When Si-H scission by F⁻ (aq., SiH(SiH<sub>3</sub>)<sub>2</sub>-H cluster for Si) (1 M etchant, 3 more waters treated explicitly, associative channel) is calculated with ωB97M-V/C-PCM//B3LYP-D4 (remark: this method missed its lab check), the Δ‡G at 25 °C (greatest increase from the reactants or any preceding local minimum) is 114.9 kJ mol⁻¹ and the log10 of the Eyring rate constant per bond (s⁻¹) at 25 °C and 1 M etchant is -7.3.
When Si–H bond oxidation by peracetic acid (PAA) in water for the Si(SiH<sub>3</sub>)(SnH<sub>3</sub>)(OH)-H cluster model of SiGeSn (with 3 extra water molecules treated explicitly, 1 mol L⁻¹ etchant, oxidation via a multistep mechanism) is calculated with r2SCAN-D4/SMD//B3LYP-D4 (remark: this method missed its lab check), the Δ‡G at 25 °C (greatest increase from the reactants or any preceding local minimum) is 57.1 kJ mol⁻¹ and the log10 of the Eyring rate constant per bond (s⁻¹) at 25 °C and 1 M etchant is 2.8.
When the scission of the Si-N bond of Si(OH)<sub>3</sub>-N(SiH<sub>3</sub>)<sub>2</sub> (a Si3N4 model cluster) by NH<sub>2</sub>O⁻ in aqueous solution (1 M etchant, 3 more waters treated explicitly, associative channel) is calculated with ωB97M-V/SMD//B3LYP-D4 (remark: this method missed its lab check; ωB97M-V's Si-N barriers are far below those from measured etch rates), the Δ‡G at 25 °C (greatest increase from the reactants or any preceding local minimum) is 70.7 kJ mol⁻¹, the log10 of the Eyring rate constant per bond (s⁻¹) at 25 °C and 1 M etchant is 0.4 and the common logarithm of the per-bond second-order rate constant k<sub>2</sub> in L mol⁻¹ s⁻¹ (Eyring theory, 25 °C, infinite dilution) is 5.6.
When the breaking of the Si–N linkage by the HF<sub>2</sub>⁻ ion in water for hydrogen-rich nitride or polysilazane modeled as the SiH(NH<sub>2</sub>)<sub>2</sub>-NHSiH<sub>3</sub> cluster (associative alternative to the lowest reaction path identified, at 1 M etchant with 3 more explicit waters) is calculated with ωB97M-V/SMD//B3LYP-D4 (remark: this method missed its lab check; ωB97M-V's Si-N barriers are far below those from measured etch rates), the Δ‡G at 25 °C (greatest increase from the reactants or any preceding local minimum) is 90.3 kJ mol⁻¹.
We ran ωB97M-V/SMD//B3LYP-D4 on the cleavage of the Zn–O bond of the Zn(OH)(H<sub>2</sub>O)<sub>2</sub>–OZn(OH)(H<sub>2</sub>O)<sub>2</sub> cluster by H<sub>3</sub>PO<sub>4</sub> in aqueous solution (model of In, Ga, Zn or Sn oxide, e.g. IGZO or ITO) (3 additional explicit water molecules, 1 M etchant, pathway in which the metal first binds the incoming group) (remark: this method missed its lab check; the metal has fewer neighbors than in many solids, so may react far more easily than its film; the metal may hold too few waters; ωB97M-V's barriers on metals are below measured ones; forms with a further bridge, which can be much lower, were left out) and found that its Δ‡G at 25 °C (greatest increase from the reactants or any preceding local minimum) is 31.5 kJ mol⁻¹ and its log10 of the Eyring rate constant per bond (s⁻¹) at 25 °C and 1 M etchant is 7.3.
When aqueous-phase scission of the germanium–silicon bond in Ge(GeH<sub>3</sub>)(SiH<sub>3</sub>)(OH)-SiH<sub>3</sub> (a molecular model for SiGe) by HF (microsolvated by 3 extra waters, 1 mol/L etchant, direct reaction without forming an adduct, not the most favorable path found) is calculated with ωB97M-V/C-PCM//B3LYP-D4 (remark: this method missed its lab check; ωB97M-V's barriers for Ge and SiGe are far above those from measured etch rates), the Δ‡G at 25 °C (greatest increase from the reactants or any preceding local minimum) is 172.6 kJ mol⁻¹.
We ran r2SCAN-D4/SMD//B3LYP-D4 on Si-N bond scission by aqueous H<sub>3</sub>PO<sub>4</sub> in Si(NH<sub>2</sub>)<sub>2</sub>F-NHSiH<sub>3</sub> (a model cluster for Si3N4) (1 M etchant, 6 more waters treated explicitly, associative channel) (remark: this method missed its lab check; probably overstates the barrier, as another protonated group would leave first; ωB97M-V's Si-N barriers are far below those from measured etch rates) and found that its Δ‡G at 25 °C (greatest increase from the reactants or any preceding local minimum) is 33.5 kJ mol⁻¹ and its log10 of the Eyring rate constant per bond (s⁻¹) at 25 °C and 1 M etchant is 6.9.
We ran PBE0-D3(BJ)/SMD//B3LYP-D4 on the aqueous cleavage of the Sn-O bond of Sn(CH3)(OH)2-OSn(OH)2CH3 (a cluster model of a tin-oxo resist) by H2O2 (keeping its O-O bond) (3 additional explicit water molecules, 1 M etchant, pathway in which the metal first binds the incoming group) (remark: this method missed its lab check; the metal has fewer neighbors than in many solids, so may react far more easily than its film; the metal may hold too few waters; ωB97M-V's barriers on metals are below measured ones; forms with a further bridge, which can be much lower, were left out) and found that its Δ‡G at 25 °C (greatest increase from the reactants or any preceding local minimum) is 21.7 kJ mol⁻¹ and its log10 of the Eyring rate constant per bond (s⁻¹) at 25 °C and 1 M etchant is 9.0.
We ran PBE0-D3(BJ)/SMD//B3LYP-D4 on the aqueous cleavage of the Si-Si bond of Si(AsH2)(SiH3)(OH)-SiH3 (a cluster model of silicon with arsenic) by OH⁻ (1 M etchant, 3 more waters treated explicitly, associative channel) (remark: this method missed its lab check) and found that its Δ‡G at 25 °C (greatest increase from the reactants or any preceding local minimum) is 61.3 kJ mol⁻¹ and its log10 of the Eyring rate constant per bond (s⁻¹) at 25 °C and 1 M etchant is 2.1.
We ran LC-ωPBE-D3(BJ)/SMD//B3LYP-D4 on the aqueous cleavage of the Ge-O bond of Ge(OH)2F-OSiH3 (a cluster model of SiGe's oxide) by HF with H3O⁺ (3 further explicit waters, etchant at 1 mol/L, its parts already together, an alternative to the lowest path found, associative path) (remark: this method missed its lab check) and found that its Δ‡G at 25 °C (greatest increase from the reactants or any preceding local minimum) is 46.2 kJ mol⁻¹.
When Si-O scission by HF with HOAc (aqueous, SiO<sub>2</sub> modeled as the cluster Si(OH)<sub>2</sub>F-OSi(OH)<sub>3</sub>) (3 additional explicit water molecules, 1 M preassociated etchant, associative pathway) is calculated with r2SCAN-D4/SMD//B3LYP-D4 (remark: this method missed its lab check), the Δ‡G at 25 °C (greatest increase from the reactants or any preceding local minimum) is 33.7 kJ mol⁻¹ and the log10 k (Eyring, per bond, k in s⁻¹, 25 °C, 1 M preassociated etchant) is 6.9.
We ran LC-ωPBE-D3(BJ)/SMD//B3LYP-D4 on the wet-etch step in which aqueous HF cleaves the Si-H bond of SiGe (modeled as the cluster Si(GeH<sub>3</sub>)<sub>3</sub>-H) (1 M etchant, 3 more waters treated explicitly, associative channel) (remark: this method missed its lab check) and found that its Δ‡G at 25 °C (greatest increase from the reactants or any preceding local minimum) is 92.5 kJ mol⁻¹ and its log10 of the Eyring rate constant per bond (s⁻¹) at 25 °C and 1 M etchant is -3.4.